{"compound": "hcp Ru (11-21)[1-100] symmetric tilt grain boundary containing Cr", "system": "one impurity atom per 0.84 nm²", "method": "RPBE", "remark": "the same calculation in r2SCAN missed its lab check", "E_seg at the most favorable segregation site, relative to a substitutional site in bulk Ru (negative if bound) [eV]": -0.19}